DFT results

the reaction Ru(acac)3* → Ru(CH3C(O)CHC(CH2)O)(acac)2* + H* on Ru(10-15) precovered with 10.6 B per nm², 1.69 nm² cell, acac: acetylacetonate
functional: rev-vdW-DF2
remark: this method missed its lab check on clean surfaces' barriers; the surface itself rearranges; the search may have missed a lower arrangement of the layer; it binds differently on the clean surface
energy of the transition state less that on the clean surface, both relative to the gas: 2.43 eV

low-cristobalite SiO<sub>2</sub>(101) carrying 4.9 single (Q³) SiOH groups per 100 Å², reaction O-AlMe(OiPr)* + NH2 → O-AlMe(OCMe2)* + NH3 (hydrogen abstraction by a radical; following O-H* + AlMe2(OiPr) → O-AlMe(OiPr)* + CH4; the grafted Al is bonded to one O and one OH of the surface), lateral cell size 1.63 nm²
functional: HSE06-D3(BJ)//r2SCAN+rVV10
remark: the saddle may be that of another motion
computed gap of the thin slab with its surface states (at the transition state): 2.20 eV

gas-phase ligand-exchange reaction Sn(CH<sub>3</sub>)<sub>4</sub> + Si<sub>2</sub>H<sub>6</sub> → SnH(CH<sub>3</sub>)<sub>3</sub> + CH<sub>3</sub>SiH<sub>2</sub>SiH<sub>3</sub>
functional: ωB97X-D3(BJ)
Sn-H distance (new bond in the first product): 1.72 Å
Sn-H Mayer bond order (new bond in the first product): 0.93
Hirshfeld charge on the Sn in the first product: 0.47 e
Si-C distance (new bond in the second product): 1.88 Å
Si-C Mayer bond order (new bond in the second product): 1.11
Hirshfeld charge on the Si at the reaction site in the second product: 0.23 e

gas-phase reaction between SnCl<sub>2</sub> and GeH<sub>3</sub> yielding SnCl and GeH<sub>3</sub>Cl by abstraction
functional: ωB97X-D3(BJ)
activation entropy at 298 K and 1 bar (from separated reactants, doublet path): -147.7 J/(mol K)
zero-point contribution to the activation enthalpy (from separated reactants, doublet path): 7.9 kJ/mol